Calculated properties

Formula	Symmetry	Case	Method	Remark	Result
wurtzite GaN	P63mc	Ta on Ga's site, net spin 0 μB at charge +2 and 1 μB at charge +1	HSE06 + one-dimensional multiphonon theory	other routes probably dominate; such values missed their lab check badly, and real capture can be far faster	direct multiphonon capture cross-section at 300 K (electron capture at charge +2) 2.5e-15 cm²; direct multiphonon capture cross-section at 150 K (electron capture at charge +2) 3e-15 cm²; direct multiphonon capture cross-section at 450 K (electron capture at charge +2) 2.2e-15 cm²; direct multiphonon capture coefficient at 300 K (electron capture at charge +2) 6.4e-08 cm³/s; activation energy of the capture cross-section near 300 K (electron capture at charge +2) -0.01 eV
β-Si3N4	-	P on the N site, N site type: 3 × Si at mean 1.74 Å, spin polarization 1 μB at q = -1 and 0 μB at q = -2, metastable minimum used for q = -2	r²SCAN + one-dimensional multiphonon theory with HSE06 coupling	one charge is never the lowest (negative U); such values missed their lab check badly, and real capture can be far faster	direct multiphonon capture cross-section at 300 K (electron capture at charge -1) 1.1e-20 cm²
monoclinic HfO2	P21/c	N on O's site, on the O site with 3 Hf neighbours at a mean 2.08 Å, net spin 1 μB at charge +2 and 0 μB at charge +1, in a metastable form at charge +1	r²SCAN + one-dimensional multiphonon theory with HSE06 coupling	it has rearranged away from the named sites; one charge is never the lowest (negative U); the host also self-traps holes; from an extrapolated curve; other routes probably dominate; depends on where the coupling is taken; such values missed their lab check badly, and real capture can be far faster	direct multiphonon capture cross-section at 300 K (hole capture at charge +1) 6.9e-19 cm²
α-Al2O3	R-3c, no. 167	Au interstitial, net spin moment: 0 μB for charge +1, 1 μB for charge 0, metastable defect configuration for charge 0	HSE06 + one-dimensional multiphonon theory	one charge is never the lowest (negative U); it has rearranged away from the named sites; from an extrapolated curve; near or past the s-wave limit, so it only shows fast capture; such values missed their lab check badly, and real capture can be far faster	direct multiphonon capture cross-section at 300 K (electron capture at charge +1) 6.1e-13 cm²; direct multiphonon capture cross-section at 150 K (electron capture at charge +1) 6.8e-13 cm²; direct multiphonon capture cross-section at 450 K (electron capture at charge +1) 5.8e-13 cm²; direct multiphonon capture coefficient at 300 K (electron capture at charge +1) 1.1e-05 cm³/s; activation energy of the capture cross-section near 300 K (electron capture at charge +1) 0.00 eV
diamond cubic Si	Fd-3m, no. 227	Sc on a lattice site, net spin moment: 0 μB for charge +1, 1 μB for charge 0, metastable defect configuration for charge 0	r²SCAN + one-dimensional multiphonon theory with HSE06 coupling	it has rearranged away from the named sites; from an extrapolated curve; other routes probably dominate; such values missed their lab check badly, and real capture can be far faster	direct multiphonon capture cross-section at 300 K (hole capture at charge 0) 5.7e-15 cm²
quartz (SiO2)	P3_221, no. 154	C on the O site, net spin moment: 1 μB for charge +1, 2 μB for charge 0, metastable defect configuration for charge +1	HSE06 + one-dimensional multiphonon theory	one charge is never the lowest (negative U); such values missed their lab check badly, and real capture can be far faster	direct multiphonon capture cross-section at 300 K (hole capture at charge 0) 1.8e-16 cm²; direct multiphonon capture cross-section at 150 K (hole capture at charge 0) 2.4e-16 cm²; direct multiphonon capture cross-section at 450 K (hole capture at charge 0) 1.6e-16 cm²; direct multiphonon capture coefficient at 300 K (hole capture at charge 0) 1e-09 cm³/s; activation energy of the capture cross-section near 300 K (hole capture at charge 0) -0.01 eV
4H-SiC	-	S on the C site, at a hexagonal (h) C lattice site, total spin moment 0 μB in the +2 charge state and 1 μB in the +1 charge state	DD-r²SCAN + one-dimensional multiphonon theory with HSE06 coupling	from an extrapolated curve; near or past the s-wave limit, so it only shows fast capture; such values missed their lab check badly, and real capture can be far faster	direct multiphonon capture cross-section at 300 K (electron capture at charge +2) 1.2e-13 cm²
monoclinic ZrO2	P21/c	Si on Zr's site, net spin 1 μB at charge -1 and 0 μB at charge -2	DD-r²SCAN + one-dimensional multiphonon theory with HSE06 coupling	a lower electronic state was found; such values missed their lab check badly, and real capture can be far faster	direct multiphonon capture cross-section at 300 K (electron capture at charge -1) 1.9e-16 cm²